Calculated properties

crystal & system & method & remark & result \\
\hline
amorphous SiO2 with 4.1 OH per nm² & band of the umbrella of CH3 bonded to C (mixed with the wag of CH2 bonded to C and N; one mode per cell) at the reacting site after the step O-H* + (O)2Hf(NEtMe)2* → (O)3Hf(NEtMe)* + HNEtMe (earlier: Hf(NEtMe)4 binds at O-H and loses NEtMe as HNEtMe, then the grafted group loses NEtMe as HNEtMe to another O-H), 1.5 nm² cell & GGA-PBEsol & not checked against measurements; one small patch, and a learned potential made the glass; the product may have lower forms; rough, from few k-points & integrated IR absorption intensity per cell, summed over both in-plane polarisations 10 km/mol \\
otherwise clean Si(001)-2×1 & band of the Si-Cl stretch of Cl bonded to Si (one mode per cell) at the reacting site before the step Cl* + H* → HCl(g) (at neighbouring atoms of two dimers in one row (Si-Cl and Ge-H)), 2.4 nm² cell & r²SCAN+rVV10 & not checked against measurements & out-of-plane IR intensity per cell 26 km/mol \\
amorphous InGaZnO4 slab bearing 6.9 OH per square nanometer of surface & band of the O-H stretch of hydrogen-bonded OH bonded to two Zn (the lower in wavenumber of 2 such; one mode per cell) at the reacting site after the step O-MoO2Cl* + H2O → O-MoO2(OH)* + HCl (earlier: MoO2Cl2 binds at O-H and loses Cl as HCl), 1.2 nm² surface cell & GGA-PBEsol & not checked against measurements; one small patch, and a learned potential made the glass; the product may have lower forms & out-of-plane IR intensity per cell 2.8 km/mol \\
bare Ru(0001) & band of the symmetric Ru-C stretch of CH2 bonded to C and three Ru (mixed with the skeletal bend at Ru bonded to C and 9 Ru; one mode per cell) at the reacting site before the step Et* → CH2=CH2* + H* (earlier: Et is adsorbed alone), 1.0 nm² cell & rev-vdW-DF2 & not checked against measurements & out-of-plane IR intensity per cell 0.2 km/mol \\
adsorbate-free Ir(111) & band of the C-C stretch of CH bonded to two C and Ru (the lower in wavenumber of 2 such; one mode per cell) at the reacting site after the step RuCp2 → Ru(C5H5)* + C5H5*, 1.0 nm² surface cell & GGA-PBEsol & not checked against measurements; the product may have lower forms & out-of-plane IR intensity per cell 5.2 km/mol \\
bare β-Si3N4(0001) & band of the N-C stretch of CH2 bonded to C and N (mixed with the N-C stretch of CH3 bonded to N; the highest in wavenumber of 4 such; one mode per cell) at the reacting site after the step Hf(NEtMe)4 → Hf(NEtMe)3* + NEtMe*, 1.5 nm² cell & GGA-PBEsol & not checked against measurements; the product may have lower forms; rough, from few k-points & integrated IR absorption intensity per cell, summed over both in-plane polarisations 94 km/mol \\
Mo(110) with 0.5 ML O in threefold hollows, (2×1) & band of the N-H stretch of NH bonded to two Mo and N (one mode per cell) at the reacting site after the step N2H4 → NHNH2* + H* (N2H4 dissociates at a bond to H), 1.1 nm² surface cell & GGA-PBEsol & not checked against measurements; the product may have lower forms & out-of-plane IR intensity per cell 2.1 km/mol \\
hydrogen-terminated germanium (100)-(2×1) with one hydrogen atom at each end of every dimer & band of the N-C stretch of CH2 bonded to C and N (mixed with the N-C stretch of CH3 bonded to N; the higher in wavenumber of 2 such; one mode per cell) at the reacting site after the step Ge-H* + Hf(NEtMe)4 → Ge-NEtMe* + HfH(NEtMe)3, 1.3 nm² surface cell & rev-vdW-DF2 & not checked against measurements; the product may have lower forms & out-of-plane IR intensity per cell 0.9 km/mol \\
amorphous HfO2 slab bearing 6.7 OH per square nanometer of surface & band of the symmetric C-H stretch of CH3 bonded to Si (3 modes per cell) at the reacting site after the step O-H* + SiMe3(NMe2) → O-SiMe3* + HNMe2, 1.2 nm² surface cell & GGA-PBEsol & not checked against measurements; one small patch, and a learned potential made the glass; the product may have lower forms & out-of-plane IR intensity per cell 3.3 km/mol \\
(10-10) surface of GaN with one NH2 group bonded to each outermost gallium and one hydrogen atom to each outermost nitrogen & band of the Ga-N stretch of NH2 bonded to Ga (one mode per cell) at the reacting site after the step N-H* + SiMe3(NMe2) → N-SiMe3* + HNMe2, 1.0 nm² surface cell & GGA-PBEsol & not checked against measurements; another conformer than in r2SCAN+rVV10; the product may have lower forms; rough, from few k-points & integrated IR absorption intensity per cell, summed over both in-plane polarisations 49 km/mol \\
adsorbate-free W(110) & band of the W-O stretch of O bonded to Mo and W (mixed with the Mo-O stretch of O bonded to Mo and W; one mode per cell) at the reacting site before the step MoO2Cl* → MoO2* + Cl* (earlier: MoO2Cl2 dissociates at its bond to Cl), 1.1 nm² surface cell & r²SCAN+rVV10 & not checked against measurements; other bonds also changed, which the equation doesn't show & out-of-plane IR intensity per cell 11 km/mol \\
α-Al2O3(0001) (hydroxylated, bridging OH: 15.3 nm⁻²) & band of the O-H stretch of weakly hydrogen-bonded OH bonded to two Al (3 modes per cell) at the reacting site after the step O-H* + HfI4 → O-HfI3* + HI, 1.4 nm² surface cell & GGA-PBEsol & not checked against measurements; the product may have lower forms; rough, from few k-points & integrated IR absorption intensity per cell, summed over both in-plane polarisations 730 km/mol \\